Computed values

5-atom Mo cluster on the bare GaN(10-10) surface, lowest form found, unreacted with the surface
functional: rev-vdW-DF2
remark: the same calculation in r2SCAN+rVV10 missed its lab check; rests on an intact structure that is metastable against reacting with the surface
energy to detach one atom as an isolated adatom: 2.18 eV
energy to split into adsorbed clusters of 3 and 2 atoms: 1.87 eV

TaCl5* + Si* → TaCl4* + SiCl* on Si-terminated TaSi2(10-12)
functional: r2SCAN+rVV10//rev-vdW-DF2
remark: this method puts whole depositions too far uphill
reaction energy (each species adsorbed separately): -0.39 eV